Simulation summary

Calculations on monoclinic C5H18Cl3N5O3RuS [P21] with r2SCAN+rVV10 yield an electron effective mass for density of states calculations of 13 m_e, a conduction-band effective DOS at 300 K of 1.2e+21 cm^-3, an energy distance from the lowest conduction band to the next of 0.00 eV, a density-of-states mass m_d* for holes of 24 m_e, an effective density of states for holes at T = 300 K of 2.9e+21 cm^-3 and an energy spacing of the two uppermost valence bands of 0.00 eV.

With r²SCAN, we obtain for DyTaO4 [C2/c] an electron effective mass for density of states calculations of 3.2 m_e, a conduction-band effective DOS at 300 K of 1.4e+20 cm^-3, an energy distance from the lowest conduction band to the next of 0.05 eV, a m_h* of 2.2 m_e, a density-of-states mass m_d* for holes of 2.7 m_e and an effective density of states for holes at T = 300 K of 1.1e+20 cm^-3.

Calculations on monoclinic Ba1 Ga2 I8 [C2/m] with r2SCAN+rVV10 yield an electron effective mass for density of states calculations of 0.47 m_e, a conduction-band effective DOS at 300 K of 8.1e+18 cm^-3, an energy distance from the lowest conduction band to the next of 0.41 eV, a m_h* of 1.7 m_e, a density-of-states mass m_d* for holes of 2.8 m_e and an effective density of states for holes at T = 300 K of 1.2e+20 cm^-3.

Calculations on LaAlWO6 [P312] with r²SCAN yield an electron effective mass for density of states calculations of 1.4 m_e, a conduction-band effective DOS at 300 K of 4.1e+19 cm^-3, an energy distance from the lowest conduction band to the next of 0.58 eV, a m_h* of 3.8 m_e, a density-of-states mass m_d* for holes of 5.1 m_e and an effective density of states for holes at T = 300 K of 2.9e+20 cm^-3.

Calculations on trigonal Br6 Ce2 Na1 [P-31m] with r2SCAN+U yield an electron effective mass for density of states calculations of 9.2 m_e, a conduction-band effective DOS at 300 K of 7e+20 cm^-3, a separation between the lowest conduction band and the next one of the same spin of 0.18 eV, an opposite-spin CB edge relative to the overall CB minimum of 0.47 eV, a density-of-states mass m_d* for holes of 16 m_e and an effective density of states for holes at T = 300 K of 1.6e+21 cm^-3.

Calculations on hexagonal ordered W0.5Mo0.5Se2 [P-6m2] with r2SCAN+rVV10 yield an electron effective mass for density of states calculations of 2.9 m_e, a conduction-band effective DOS at 300 K of 1.2e+20 cm^-3, an energy distance from the lowest conduction band to the next of 0.35 eV, a m_h* of 0.94 m_e, a density-of-states mass m_d* for holes of 0.93 m_e and an effective density of states for holes at T = 300 K of 2.3e+19 cm^-3.

With r2SCAN+rVV10, we obtain for cubic Cs2CuCmBr6 [Fm-3m] an electron effective mass for density of states calculations of 23 m_e, a conduction-band effective DOS at 300 K of 2.7e+21 cm^-3, a separation between the lowest conduction band and the next one of the same spin of 0.11 eV, a m_h* of 1.4 m_e, a density-of-states mass m_d* for holes of 4.3 m_e and an effective density of states for holes at T = 300 K of 2.2e+20 cm^-3.

Calculations on triclinic C15H13FN2S [P-1] with r2SCAN+rVV10 yield an electron effective mass for density of states calculations of 8.5 m_e, a conduction-band effective DOS at 300 K of 6.3e+20 cm^-3, an energy distance from the lowest conduction band to the next of 0.06 eV, a m_h* of 3.3 m_e, a density-of-states mass m_d* for holes of 3.3 m_e and an effective density of states for holes at T = 300 K of 1.5e+20 cm^-3.

With r²SCAN, we obtain for monoclinic Ca1 Li2 O6 Os1 [P21/c] an electron effective mass for density of states calculations of 0.71 m_e, a conduction-band effective DOS at 300 K of 1.5e+19 cm^-3, an energy distance from the lowest conduction band to the next of 0.23 eV, a m_h* of 5.3 m_e, a density-of-states mass m_d* for holes of 11 m_e and an effective density of states for holes at T = 300 K of 9.5e+20 cm^-3.

Calculations on monoclinic Fe1 K1 O8 Pt3 [Cm] with r²SCAN yield an electron effective mass for density of states calculations of 14 m_e, a conduction-band effective DOS at 300 K of 1.3e+21 cm^-3, a separation between the lowest conduction band and the next one of the same spin of 0.01 eV, a m_h* of 5.9 m_e, a density-of-states mass m_d* for holes of 9.4 m_e and an effective density of states for holes at T = 300 K of 7.2e+20 cm^-3.

With r2SCAN+rVV10, we obtain for triclinic C13H17N7O [P-1] an electron effective mass for density of states calculations of 7.8 m_e, a conduction-band effective DOS at 300 K of 5.5e+20 cm^-3, an energy distance from the lowest conduction band to the next of 0.11 eV, a m_h* of 22 m_e, a density-of-states mass m_d* for holes of 14 m_e and an effective density of states for holes at T = 300 K of 1.2e+21 cm^-3.

Calculations on triclinic C14H10F3NO [P-1] with r2SCAN+rVV10 yield an electron effective mass for density of states calculations of 8.2 m_e, a conduction-band effective DOS at 300 K of 5.9e+20 cm^-3, an energy distance from the lowest conduction band to the next of 0.00 eV, a m_h* of 15 m_e, a density-of-states mass m_d* for holes of 10 m_e and an effective density of states for holes at T = 300 K of 8.1e+20 cm^-3.

Calculations on β-MgCl2 [P-3m1] with r2SCAN+rVV10 yield an electron effective mass for density of states calculations of 0.38 m_e, a conduction-band effective DOS at 300 K of 5.9e+18 cm^-3, an energy distance from the lowest conduction band to the next of 1.33 eV, a m_h* of 1.6 m_e, a density-of-states mass m_d* for holes of 3.1 m_e and an effective density of states for holes at T = 300 K of 1.4e+20 cm^-3.

With r²SCAN, we obtain for cubic Ca1 Gd2 O4 [Fd-3m] an electron effective mass for density of states calculations of 1.3 m_e, a conduction-band effective DOS at 300 K of 3.7e+19 cm^-3, a separation between the lowest conduction band and the next one of the same spin of 0.00 eV, a m_h* of 1.7 m_e, a density-of-states mass m_d* for holes of 2.9 m_e and an effective density of states for holes at T = 300 K of 1.2e+20 cm^-3.

Calculations on CaMoON2 [P1] with r²SCAN yield an electron effective mass for density of states calculations of 1.6 m_e, a conduction-band effective DOS at 300 K of 5.1e+19 cm^-3, an energy distance from the lowest conduction band to the next of 0.48 eV, a m_h* of 1.8 m_e, a density-of-states mass m_d* for holes of 3.4 m_e and an effective density of states for holes at T = 300 K of 1.6e+20 cm^-3.

With r2SCAN+rVV10, we obtain for C7H8O2S [P21/c] an electron effective mass for density of states calculations of 6.5 m_e, a conduction-band effective DOS at 300 K of 4.2e+20 cm^-3, an energy distance from the lowest conduction band to the next of 0.00 eV, a m_h* of 10 m_e, a density-of-states mass m_d* for holes of 12 m_e and an effective density of states for holes at T = 300 K of 1.1e+21 cm^-3.